Compound	Space group	System	Method	Remark	Result
(101) tetragonal Sc4Zr5 surface	I4/mmm, No. 139	8.1 Å thick layer	DFT-HSE06	-	density of electronic states g(E) within roughly 0.2 eV on either side of the Fermi level 0.841 states/eV per atom
(001) MnP-type NiSi surface	-	5.5 Å thick layer	vdW-DF2	-	density of electronic states g(E) within roughly 0.2 eV on either side of the Fermi level 0.534 states/eV per atom
BaZn2Sb2	P-3m1	-	DFT-r2SCAN	-	density of electronic states g(E) within roughly 0.2 eV on either side of the Fermi level 0.036 states/eV per atom
(110) orthorhombic MoPt3 surface	Pmmm, No. 47	9.0 Å thick layer	DFT-HSE06	-	density of electronic states g(E) within roughly 0.2 eV on either side of the Fermi level 0.646 states/eV per atom
Rb3Bi	-	(110) film, about 10 Å thick, with K for the outermost Rb	PBEsol+D3(BJ)	-	density of electronic states g(E) within roughly 0.2 eV on either side of the Fermi level 0.698 states/eV per atom
AuCu8	-	thin film exposing the (101) face, t_film ≈ 10 Å, surface ∥ parent {311}_cubic, outermost Cu → Ag	DFT-HSE06	-	density of electronic states g(E) within roughly 0.2 eV on either side of the Fermi level 0.233 states/eV per atom
(001) tetragonal TaNb4 surface	I4/m, No. 87	6.5 Å thick layer	DFT-HSE06	-	density of electronic states g(E) within roughly 0.2 eV on either side of the Fermi level 1.104 states/eV per atom
Mn3Co7	P4/mmm	(101) surface, 9.6 Å film	DFT-r2SCAN	not the ground state; doubtful	density of electronic states g(E) within roughly 0.2 eV on either side of the Fermi level 0.916 states/eV per atom; spin polarization near the Fermi level -30.82 %